DFT results

When electron attachment to an isolated CoCl2(NH2) molecule with dissociation into neutral CoCl2 and the NH2⁻ anion is calculated with CCSD(T)//ωB97X-D3(BJ) (remark: not checked against measurements), the thermochemical threshold energy at 0 K is 0.71 eV. When the reaction [C6H5N]H* + Hf(NMe2)4 → [C6H5N]Hf(NMe2)3* + HNMe2 (Hf(NMe2)4 = tetrakis(dimethylamido)hafnium) at a full inhibitor layer of aniline (bound by aniline + OH* → C6H6N* + H2O; 4.2 per nm²), less one molecule per cell, on amorphous HfO2 surface with an OH density of 6.7 nm⁻² (1.19 nm² periodic slab model) is calculated with rev-vdW-DF2//r2SCAN+rVV10 (remark: not checked against measurements; one patch of a glass that a learned potential made), the transition-state energy (relative to the separated reactants) is 0.58 eV, the activation barrier (from the adsorbed state) is 1.32 eV, the reaction energy (from the separated reactants to the adsorbed products) is 0.24 eV and the reaction energy (from the separated reactants to the separated products) is 0.07 eV. When the gas-phase dissociation BH(OMe)⁻ → BH⁻ + OCH3 is calculated with ωB97M-V//ωB97X-D3(BJ) (remark: not checked against measurements), the dissociation energy at 0 K is 5.02 eV. We ran RPBE//rev-vdW-DF2 on the surface reaction PtCl2(CO)* → PtCl(CO)* + Cl* on the Si-terminated PtSi(011) surface (axes b < a < c) (remark: this method puts whole depositions too far uphill) and found that its reaction energy (each species adsorbed separately) is -1.21 eV.